Simulation summary

Task: estimate the PBE result for Ba3Hf3Al2N2 [P-4m2].
Answer: calculated bandgap energy 0.00 eV

Q: What does MACE-MPA-0 (machine-learned potential) give for BaCaF4 [R-3m] (-0.75% biaxial strain in the (11-20) plane)?
A: The ΔE vs. the undeformed cell is 0.518 meV/atom and the direction-averaged in-plane stress σip (positive for tension) is -0.640 GPa.

Task: estimate the MS2 result for Sn2NbTiO6 [I4mm].
Answer: DOS within ~0.2 eV of EF 0.211 states/eV per atom

Task: estimate the revTPSS result for ordered Cd0.5Hg0.5Te [P-6m2] (at 2 GPa).
Answer: mean Fermi velocity ⟨vF⟩ 3.371 10⁵ m/s

Task: estimate the LAK result for Cr4C3N [Pm-3m] (on the lattice of Nb4C3N).
Answer: magnetization M 1.13 Bohr magnetons per atom

Q: What does PET-OMat-S+D3(BJ) (machine-learned potential) give for ordered Hg0.5Zn0.5Te [P-4m2] (-2.25% uniaxial strain along [110], other dimensions held)?
A: The ΔE vs. the undeformed cell is 2.781 meV/atom and the uniaxial normal stress (compression negative) is -1.289 GPa.

Q: What does LDA give for WNbCN [P4/mmm] (on the lattice of TiNbCN)?
A: The DOS within ~0.2 eV of EF is 0.523 states/eV per atom.

Q: What does rigid-ion Morse (force field) give for ScAlO3 [R3c] (remark: without LO-TO splitting)?
A: The highest-frequency Γ mode without LO–TO splitting is 826 1/cm.

Q: What does PBE give for TeMoO6 [P4/mmm]?
A: The lattice parameter along the a axis is 5.373 Å, the lattice constant c is 3.801 Å, the ρ is 4.835 g/cc, the mean NN distance is 1.898 Å, the minimum first-shell distance around Mo is 1.896 Å and the distance from Mo to its farthest first-shell neighbor is 1.900 Å.

Q: What does rSCAN give for HfGe2Si3N8 [C2] (-3% biaxial strain in the (001) plane, other dimensions held) (remark: doubtful)?
A: The hole effective mass (harmonic mean over directions) is 1.433 m_e.

Q: What does MACE-MPA-0 (machine-learned potential) give for IrCo2 [C2/c] (-1.5% biaxial strain in the (001) plane)?
A: The volume is 11.9 A^3/atom.

Task: estimate the GFN1-xTB (tight binding) result for PbSi6C5Ge2 [R3m].
Answer: volume 15.5 A^3/atom